First-principles data

P4_2/mnm MgF2(101) covered by P2_1/c MoO2(010) by r²SCAN+rVV10 (remark: this method failed a lab check: work of separation) -> work of separation 1.81 J/m²
P4/mmm TiAlN2(001) [rock salt (100)] on P63/mmc Zn(0001) by r²SCAN+rVV10 -> work of separation 1.55 J/m², shortest distance across 2.27 Å, contact potential -2.55 eV
P-3m1 Sb2Te(0001) covered by I4/mmm NbGa3(112) by r²SCAN+rVV10 -> work of separation 1.09 J/m², shortest distance across 2.79 Å, contact potential 0.05 eV
P3121 BiPO4(0001) on P-3m1 La2O2Se(0001) by r²SCAN+rVV10 -> work of separation 0.81 J/m², shortest distance across 2.06 Å, interface dipole 0.22 eV
R-3m CuInO2(11-20) covered by Pm-3m KMgH3(110) by r²SCAN+rVV10 -> work of separation 1.55 J/m², shortest distance across 1.87 Å, interface dipole 0.41 eV
Li(110)/YB-terminated aluminium diboride-structured YB2(11−21) stack by r²SCAN+rVV10 -> work of separation 1.89 J/m², work of adhesion (at most twice the metal's surface energy) 1.10 J/m², contact angle 0 degrees, spacing 1.46 Å
NiAl(110)/Nb-terminated 211 MAX-structured Nb2AlC(0001) stack by r²SCAN+rVV10 -> work of separation 4.37 J/m², work of adhesion (at most twice the metal's surface energy) 4.00 J/m², contact angle 0 degrees, spacing 2.22 Å
F-43m ScNiBi(110) covered by P6/mmm VB2(10-12) by r²SCAN+rVV10 (remark: this method failed a lab check: work of separation) -> work of separation 3.17 J/m²
TiN(001) on In2O3(01−12) (corundum structure) by r²SCAN+rVV10 (remark: this method failed a lab check: a work of adhesion's change between two substrates) -> work of separation 1.88 J/m², work of adhesion (at most twice the metal's surface energy) 1.88 J/m², contact angle 87 degrees
Pnma GeS(001) covered by Fd-3m Si(100) by r²SCAN+rVV10 -> work of separation 1.11 J/m², shortest distance across 2.13 Å, interface dipole 0.17 eV
R3c BiFeO3(11-20) covered by Pm-3m ScRh3(110) by r²SCAN+rVV10 (remark: this method failed a lab check: work of separation) -> work of separation 3.26 J/m²
Pt(111)/In2O3(0001) (corundum type) stack by r²SCAN+rVV10 (remark: this method failed a lab check: a work of adhesion's change between two substrates) -> work of separation 1.30 J/m², work of adhesion (at most twice the metal's surface energy) 1.30 J/m², contact angle 112 degrees
Fm-3m BaTe(100) covered by P-42_1m BaS3(001) by r²SCAN+rVV10 -> work of separation 0.37 J/m², shortest distance across 3.15 Å, interface dipole 0.15 eV
P4_12_12 TeO2(100) covered by Fm-3m HoS(100) by r²SCAN+rVV10 (remark: this method failed a lab check: work of separation) -> work of separation 3.11 J/m²
I4/mmm OsAl2(110) covered by P4/nmm LaCuOSe(100) by r²SCAN+rVV10 -> work of separation 1.39 J/m², shortest distance across 1.86 Å, interface dipole -1.35 eV
P-4m2 InGaP2(112) [zincblende (110)] on P-4m2 AlInP2(100) [zincblende (110)], fit 3 by r²SCAN+rVV10 -> work of separation 2.03 J/m², shortest distance across 2.38 Å, interface dipole -0.10 eV
F-43m BeSe(111)A covered by P6_3/mmc Ru(0001) by r²SCAN+rVV10 (remark: this method failed a lab check: work of separation) -> work of separation 1.66 J/m²
P63/mmc BN(0001) on Pnma PbCl2(001) by r²SCAN+rVV10 -> work of separation 0.28 J/m², shortest distance across 3.15 Å, interface dipole -0.14 eV
P4_12_12 Ti5Si4(100) covered by P2_1/m MoTe2(001) by r²SCAN+rVV10 -> work of separation 1.36 J/m², shortest distance across 2.70 Å, contact potential 0.56 eV
I-42d CdSiAs2(101) on I-42d ZnSnP2(101), fit 2 by r²SCAN+rVV10 -> work of separation 1.73 J/m², shortest distance across 2.27 Å, interface dipole -0.29 eV
Imm2 Cu2SnTe3(121) on P63/mmc BaNiO3(10-10) by r²SCAN+rVV10 (remark: this method failed a lab check: work of separation) -> work of separation 0.62 J/m²
Cc Cu2SiS3(010) on C2221 Y3TaO7(100) by r²SCAN+rVV10 -> work of separation 1.13 J/m², shortest distance across 1.64 Å, interface dipole 2.16 eV
Pm-3m LaPb3(110) covered by P4/mmm FePt(001) by r²SCAN+rVV10 -> work of separation 2.29 J/m², shortest distance across 2.69 Å, contact potential 0.52 eV
R-3c Al2O3(01-12) on P63/mmc BaNiO3(11-20) by r²SCAN+rVV10 -> work of separation 1.36 J/m², shortest distance across 1.87 Å, interface dipole 1.10 eV